r2SCAN with HSE06 band edges run on Ta3N5 (space group Cmcm), point defect Gd_Ta, on the 4c site with 6 N neighbours at a mean 2.08 Å finished: zero-phonon line (ZPL) for electron capture at q = +2 = 1.43 eV, E_rel (e⁻ capture at q = +2) = 0.64 eV, ⟨ħω⟩ (e⁻ capture, initial q = +2) = 89 meV, classical energy barrier to non-radiative electron capture by the defect in charge state +2 = 0.25 eV, free-to-bound emission linewidth at room temperature (electron capture in charge state +2) = 0.58 eV
DFT-HSE06 run on ordered AlSb0.75As0.25 (space group P-43m), point defect Ta_Al, an ordered alloy finished: zero-phonon line (ZPL) for electron capture at q = +1 = 0.97 eV, E_rel (e⁻ capture at q = +1) = 0.09 eV, emission peak energy for radiative electron capture in charge state +1 = 0.88 eV, free-to-bound emission linewidth at room temperature (electron capture in charge state +1) = 0.16 eV
DFT-HSE06 run on rhombohedral Bi2Te3, point defect Pd_Bi (remark: a charge may not be stable; this method missed its lab check on levels) finished: zero-phonon line (ZPL) for electron capture at q = 0 = 0.48 eV
DD-RSH-CAM run on wurtzite CdSe (space group P63mc), Nb on Cd's site finished: zero-phonon line (ZPL) for electron capture at q = +2 = 1.38 eV, E_rel (e⁻ capture at q = +2) = 0.34 eV, ⟨ħω⟩ (e⁻ capture, initial q = +2) = 24 meV, lower bound on the Huang–Rhys factor S for electron capture in charge state +2 = 13.9, classical energy barrier to non-radiative electron capture by the defect in charge state +2 = 0.81 eV, emission peak energy for radiative electron capture in charge state +2 = 1.04 eV
r2SCAN with HSE06 band edges run on ordered Ga0.75Al0.25P (space group P-43m), point defect Pd_Al, an ordered alloy finished: zero-phonon line (ZPL) for electron capture at q = 0 = 1.34 eV, E_rel (e⁻ capture at q = 0) = 0.20 eV, ⟨ħω⟩ (e⁻ capture, initial q = 0) = 29 meV, lower bound on the Huang–Rhys factor S for electron capture in charge state 0 = 6.9, classical energy barrier to non-radiative electron capture by the defect in charge state 0 = 1.66 eV, free-to-bound emission linewidth at room temperature (electron capture in charge state 0) = 0.25 eV
r2SCAN with HSE06 band edges run on luzonite-type Ga0.75Al0.25As, point defect Ta_i, an ordered alloy (remark: a lower state may be missing) finished: E_ZPL (hole capture, initial charge +1) = 0.84 eV, relaxation energy for hole capture in charge state +1 = 0.17 eV, average vibrational quantum for hole capture by a center of charge +1 = 23 meV, lower limit of the Huang-Rhys parameter for hole capture at q = +1 = 7.5, classical barrier ΔEb for non-radiative hole capture in the +1 charge state = 0.65 eV, full width at half maximum of the emission band at room temperature for hole capture at charge +1 = 0.23 eV
r2SCAN+rVV10 with HSE06 band edges run on ordered Mg0.5Zn0.5Se (space group P-4m2), point defect Si_Se, an ordered alloy finished: E_ZPL (hole capture, initial charge -1) = 1.78 eV, relaxation energy for hole capture in charge state -1 = 0.49 eV, average vibrational quantum for hole capture by a center of charge -1 = 26 meV, lower limit of the Huang-Rhys parameter for hole capture at q = -1 = 18.6, classical barrier ΔEb for non-radiative hole capture in the -1 charge state = 0.84 eV, full width at half maximum of the emission band at room temperature for hole capture at charge -1 = 0.39 eV
r2SCAN with HSE06 band edges run on zinc blende ZnS, point defect Pt_Zn finished: E_ZPL (hole capture, initial charge -1) = 2.00 eV, relaxation energy for hole capture in charge state -1 = 0.63 eV, average vibrational quantum for hole capture by a center of charge -1 = 17 meV, lower limit of the Huang-Rhys parameter for hole capture at q = -1 = 36.3, classical barrier ΔEb for non-radiative hole capture in the -1 charge state = 0.73 eV, full width at half maximum of the emission band at room temperature for hole capture at charge -1 = 0.43 eV
DFT-HSE06 run on GaAl7N8 (space group Cm), Nb on Al's site, an ordered alloy, on the 4b site with 4 N neighbours at a mean 1.89 Å finished: E_ZPL (hole capture, initial charge +1) = 2.71 eV, relaxation energy for hole capture in charge state +1 = 0.79 eV, average vibrational quantum for hole capture by a center of charge +1 = 88 meV, lower limit of the Huang-Rhys parameter for hole capture at q = +1 = 9.0, classical barrier ΔEb for non-radiative hole capture in the +1 charge state = 1.16 eV, peak photon energy emitted if hole capture by the +1 charge state is radiative = 1.92 eV
DD-RSH-CAM run on cristobalite-like GeSe2 (space group I-42d), point defect Pd_i (remark: a lower state may be missing; this method missed its lab check on levels) finished: E_ZPL (hole capture, initial charge 0) = 1.54 eV, relaxation energy for hole capture in charge state 0 = 1.31 eV, average vibrational quantum for hole capture by a center of charge 0 = 9 meV, lower limit of the Huang-Rhys parameter for hole capture at q = 0 = 145.0, classical barrier ΔEb for non-radiative hole capture in the 0 charge state = 0.01 eV
DFT-HSE06 run on ZnSe, point defect Mn_i (remark: a lower state may be missing; this method missed its lab check on levels) finished: E_ZPL (hole capture, initial charge +1) = 2.02 eV, relaxation energy for hole capture in charge state +1 = 0.97 eV, average vibrational quantum for hole capture by a center of charge +1 = 20 meV, lower limit of the Huang-Rhys parameter for hole capture at q = +1 = 47.5, classical barrier ΔEb for non-radiative hole capture in the +1 charge state = 0.29 eV, peak photon energy emitted if hole capture by the +1 charge state is radiative = 1.05 eV
DFT-HSE06 run on alpha-Ga2O3 (space group R-3c), point defect Co_Ga (remark: this method missed its lab check on levels) finished: zero-phonon line (ZPL) for electron capture at q = +1 = 3.47 eV, E_rel (e⁻ capture at q = +1) = 0.77 eV, ⟨ħω⟩ (e⁻ capture, initial q = +1) = 73 meV, lower bound on the Huang–Rhys factor S for electron capture in charge state +1 = 10.5, classical energy barrier to non-radiative electron capture by the defect in charge state +1 = 2.36 eV, emission peak energy for radiative electron capture in charge state +1 = 2.70 eV
DD-RSH-CAM run on Si2CN4 (space group Aea2), point defect Pd_Si finished: zero-phonon line (ZPL) for electron capture at q = -1 = 4.03 eV, E_rel (e⁻ capture at q = -1) = 0.97 eV, ⟨ħω⟩ (e⁻ capture, initial q = -1) = 104 meV, classical energy barrier to non-radiative electron capture by the defect in charge state -1 = 2.41 eV, emission peak energy for radiative electron capture in charge state -1 = 3.06 eV, free-to-bound emission linewidth at room temperature (electron capture in charge state -1) = 0.76 eV
DD-RSH-CAM run on zincblende AlP (space group F-43m, no. 216), Bi substitutional on Al finished: E_ZPL (hole capture, initial charge 0) = 1.49 eV, relaxation energy for hole capture in charge state 0 = 0.23 eV, average vibrational quantum for hole capture by a center of charge 0 = 43 meV, classical barrier ΔEb for non-radiative hole capture in the 0 charge state = 1.69 eV, peak photon energy emitted if hole capture by the 0 charge state is radiative = 1.25 eV, full width at half maximum of the emission band at room temperature for hole capture at charge 0 = 0.28 eV
DFT-HSE06 run on tellurantimony (Sb2Te3), point defect Ga_Sb (remark: an unsure finite-size correction; a charge may not be stable; this method missed its lab check on levels) finished: zero-phonon line (ZPL) for electron capture at q = -1 = 0.31 eV
r2SCAN with HSE06 band edges run on ordered inverse spinel Zn2SnO4 (space group P4_122), point defect As_i (remark: a lower state may be missing; the guest may have taken a host atom's site; an unsure finite-size correction) finished: E_ZPL (hole capture, initial charge +4) = 1.94 eV, relaxation energy for hole capture in charge state +4 = 1.46 eV, average vibrational quantum for hole capture by a center of charge +4 = 56 meV, lower limit of the Huang-Rhys parameter for hole capture at q = +4 = 26.0, classical barrier ΔEb for non-radiative hole capture in the +4 charge state = 0.04 eV
DFT-HSE06 run on MgAl2O4 spinel (space group Fd-3m), point defect Mn_Al (remark: this method missed its lab check on levels) finished: E_ZPL (hole capture, initial charge -1) = 4.15 eV, relaxation energy for hole capture in charge state -1 = 1.65 eV, average vibrational quantum for hole capture by a center of charge -1 = 65 meV, lower limit of the Huang-Rhys parameter for hole capture at q = -1 = 25.2, classical barrier ΔEb for non-radiative hole capture in the -1 charge state = 0.95 eV, peak photon energy emitted if hole capture by the -1 charge state is radiative = 2.50 eV
r2SCAN with HSE06 band edges run on HfZrO4 (space group P-1), interstitial Cr, an ordered alloy (remark: a lower state may be missing; an unsure finite-size correction) finished: zero-phonon line (ZPL) for electron capture at q = +3 = 3.04 eV, E_rel (e⁻ capture at q = +3) = 1.41 eV, ⟨ħω⟩ (e⁻ capture, initial q = +3) = 52 meV, lower bound on the Huang–Rhys factor S for electron capture in charge state +3 = 26.9, classical energy barrier to non-radiative electron capture by the defect in charge state +3 = 0.47 eV, free-to-bound emission linewidth at room temperature (electron capture in charge state +3) = 0.73 eV
DFT-HSE06 run on 2H-MoSe2 (space group P63/mmc), Ba on Mo's site finished: E_ZPL (hole capture, initial charge -2) = 0.90 eV, relaxation energy for hole capture in charge state -2 = 0.01 eV, peak photon energy emitted if hole capture by the -2 charge state is radiative = 0.89 eV, full width at half maximum of the emission band at room temperature for hole capture at charge -2 = 0.06 eV
r2SCAN+rVV10 with HSE06 band edges run on ZnTe, point defect Mn_i (remark: a lower state may be missing; the guest may have taken a host atom's site) finished: E_ZPL (hole capture, initial charge 0) = 1.41 eV, relaxation energy for hole capture in charge state 0 = 0.21 eV, average vibrational quantum for hole capture by a center of charge 0 = 17 meV, lower limit of the Huang-Rhys parameter for hole capture at q = 0 = 12.6, classical barrier ΔEb for non-radiative hole capture in the 0 charge state = 1.72 eV, full width at half maximum of the emission band at room temperature for hole capture at charge 0 = 0.25 eV
DD-RSH-CAM run on ScAl7N8 (space group Cm), Li on Al's site, an ordered alloy, on the 2a site with 4 N neighbours at a mean 1.91 Å (remark: a lower state may be missing) finished: zero-phonon line (ZPL) for electron capture at q = -1 = 3.69 eV, E_rel (e⁻ capture at q = -1) = 0.79 eV, ⟨ħω⟩ (e⁻ capture, initial q = -1) = 74 meV, lower bound on the Huang–Rhys factor S for electron capture in charge state -1 = 10.7, classical energy barrier to non-radiative electron capture by the defect in charge state -1 = 2.63 eV, emission peak energy for radiative electron capture in charge state -1 = 2.89 eV
r2SCAN+rVV10 with HSE06 band edges run on ordered GeSe0.25S0.75 (space group P-1), point defect Sb_S, an ordered alloy, on the 2i site with 3 Ge neighbours at a mean 2.44 Å (remark: this method missed its lab check on levels) finished: zero-phonon line (ZPL) for electron capture at q = 0 = 1.36 eV, E_rel (e⁻ capture at q = 0) = 0.22 eV, ⟨ħω⟩ (e⁻ capture, initial q = 0) = 18 meV, lower bound on the Huang–Rhys factor S for electron capture in charge state 0 = 12.5, classical energy barrier to non-radiative electron capture by the defect in charge state 0 = 1.43 eV, free-to-bound emission linewidth at room temperature (electron capture in charge state 0) = 0.26 eV
DFT-HSE06 run on rhombohedral BaTiO3 (space group R3m), Ta on Ti's site (remark: this method missed its lab check on levels) finished: E_ZPL (hole capture, initial charge 0) = 3.43 eV, relaxation energy for hole capture in charge state 0 = 0.87 eV, average vibrational quantum for hole capture by a center of charge 0 = 77 meV, lower limit of the Huang-Rhys parameter for hole capture at q = 0 = 11.3, classical barrier ΔEb for non-radiative hole capture in the 0 charge state = 1.88 eV, peak photon energy emitted if hole capture by the 0 charge state is radiative = 2.56 eV
DD-RSH-CAM run on Al7BN8 (space group Cm), point defect Pt_B, an ordered alloy finished: zero-phonon line (ZPL) for electron capture at q = 0 = 3.17 eV, E_rel (e⁻ capture at q = 0) = 0.72 eV, ⟨ħω⟩ (e⁻ capture, initial q = 0) = 80 meV, lower bound on the Huang–Rhys factor S for electron capture in charge state 0 = 9.0, classical energy barrier to non-radiative electron capture by the defect in charge state 0 = 2.10 eV, emission peak energy for radiative electron capture in charge state 0 = 2.45 eV
DFT-HSE06 run on ordered Ga0.25Al0.75P (space group P-43m), point defect Cd_Al, an ordered alloy (remark: not converged with the cell's size; not checked against measurements) finished: zero-phonon line (ZPL) for electron capture at q = 0 = 2.10 eV, E_rel (e⁻ capture at q = 0) = 0.23 eV, ⟨ħω⟩ (e⁻ capture, initial q = 0) = 35 meV, lower bound on the Huang–Rhys factor S for electron capture in charge state 0 = 6.5, classical energy barrier to non-radiative electron capture by the defect in charge state 0 = 3.88 eV, emission peak energy for radiative electron capture in charge state 0 = 1.87 eV
DD-RSH-CAM run on MgZnO2 (space group Pmc21), P on O's site, an ordered alloy, on the 2a site with 2 Mg + 2 Zn neighbours at a mean 1.98 Å (remark: this method missed its lab check on levels) finished: E_ZPL (hole capture, initial charge -1) = 4.07 eV, relaxation energy for hole capture in charge state -1 = 0.85 eV, average vibrational quantum for hole capture by a center of charge -1 = 57 meV, lower limit of the Huang-Rhys parameter for hole capture at q = -1 = 15.0, classical barrier ΔEb for non-radiative hole capture in the -1 charge state = 3.03 eV, peak photon energy emitted if hole capture by the -1 charge state is radiative = 3.22 eV
DFT-HSE06 run on ordered AlSb0.125As0.875 (space group F-43m), point defect Ru_Al, an ordered alloy, on the 16e site with 3 As + 1 Sb neighbours at a mean 2.49 Å finished: zero-phonon line (ZPL) for electron capture at q = +1 = 0.92 eV, E_rel (e⁻ capture at q = +1) = 0.20 eV, ⟨ħω⟩ (e⁻ capture, initial q = +1) = 29 meV, lower bound on the Huang–Rhys factor S for electron capture in charge state +1 = 6.9, classical energy barrier to non-radiative electron capture by the defect in charge state +1 = 0.64 eV, emission peak energy for radiative electron capture in charge state +1 = 0.72 eV
DD-RSH-CAM run on rutile MgF2 (space group P4_2/mnm), point defect Au_i (remark: a lower state may be missing; the guest may have taken a host atom's site; this method missed its lab check on levels) finished: zero-phonon line (ZPL) for electron capture at q = +2 = 8.21 eV, E_rel (e⁻ capture at q = +2) = 2.20 eV, ⟨ħω⟩ (e⁻ capture, initial q = +2) = 62 meV, lower bound on the Huang–Rhys factor S for electron capture in charge state +2 = 35.5, classical energy barrier to non-radiative electron capture by the defect in charge state +2 = 4.09 eV, emission peak energy for radiative electron capture in charge state +2 = 6.01 eV
r2SCAN+rVV10 with HSE06 band edges run on ordered In0.75Al0.25As (space group P-43m), point defect Fe_i, an ordered alloy (remark: a lower state may be missing) finished: E_ZPL (hole capture, initial charge +1) = 0.55 eV, relaxation energy for hole capture in charge state +1 = 0.51 eV, average vibrational quantum for hole capture by a center of charge +1 = 14 meV, lower limit of the Huang-Rhys parameter for hole capture at q = +1 = 36.7, classical barrier ΔEb for non-radiative hole capture in the +1 charge state = 0.00 eV
r2SCAN with HSE06 band edges run on Pb2ZrTiO6 (space group R3m), point defect Ag_i (remark: a lower state may be missing; a charge may not be stable) finished: zero-phonon line (ZPL) for electron capture at q = +2 = 2.76 eV, E_rel (e⁻ capture at q = +2) = 0.98 eV, ⟨ħω⟩ (e⁻ capture, initial q = +2) = 58 meV, lower bound on the Huang–Rhys factor S for electron capture in charge state +2 = 17.0, classical energy barrier to non-radiative electron capture by the defect in charge state +2 = 0.80 eV, free-to-bound emission linewidth at room temperature (electron capture in charge state +2) = 0.63 eV
DFT-HSE06 run on FeSi-type RuSi (space group P213), interstitial Au (remark: an unsure finite-size correction; a lower state may be missing; a charge may not be stable; this method missed its lab check on levels) finished: E_ZPL (hole capture, initial charge -1) = 0.45 eV, relaxation energy for hole capture in charge state -1 = 0.09 eV, peak photon energy emitted if hole capture by the -1 charge state is radiative = 0.36 eV, full width at half maximum of the emission band at room temperature for hole capture at charge -1 = 0.16 eV
r2SCAN with HSE06 band edges run on ferroelectric LiNbO3, point defect Ir_Li (remark: a charge may not be stable) finished: zero-phonon line (ZPL) for electron capture at q = +3 = 2.80 eV, E_rel (e⁻ capture at q = +3) = 0.76 eV, ⟨ħω⟩ (e⁻ capture, initial q = +3) = 70 meV, lower bound on the Huang–Rhys factor S for electron capture in charge state +3 = 10.9, classical energy barrier to non-radiative electron capture by the defect in charge state +3 = 1.36 eV, free-to-bound emission linewidth at room temperature (electron capture in charge state +3) = 0.58 eV